F₆K₂NaZn (I4/m, No. 87) / MS0 / E_f -2.43 eV/atom
GaIrRhTi (I-4m2, No. 119) / optB86b-vdW (remark: doubtful: it includes the strain energy of another functional's geometry) / E_f -0.85 eV/atom
Pd₂S₃Se (P2₁, No. 4) / rVV10 / E_f -0.34 eV/atom
C₅Ge₂Si₅Sn₂ (R3m, No. 160) / DFT (r2SCAN) / E_f 0.40 eV/atom
BaAgAlGa2 (Imm2) / rMS-RPBEl (remark: doubtful: it includes the strain energy of another functional's geometry) / E_f -0.37 eV/atom
barium orthovanadate (C2/m, No. 12) / DFT (r2SCAN) / E_f -3.18 eV/atom
AlCs₂FH₄ (P4/mmm, No. 123) / r2SCAN+D3(BJ) / E_f -0.96 eV/atom
BrFNa (I4/mmm, No. 139) / hybrid DFT (HSE06) / E_f -1.78 eV/atom
Co₆NiSi₂Sn₂ (P3m1, No. 156) / hybrid DFT (HSE06) (remark: doubtful: it includes the strain energy of another functional's geometry) / E_f -0.09 eV/atom
Bi₂CaO₆Ti (P-6m2, No. 187) / DFT (r2SCAN) / E_f -2.07 eV/atom
CrSbZr (Pnma, No. 62) / DFT (PBEsol) / E_f -0.33 eV/atom
CoGa₂Ta (Cmcm, No. 63) / DFT (PBEsol) / E_f -0.26 eV/atom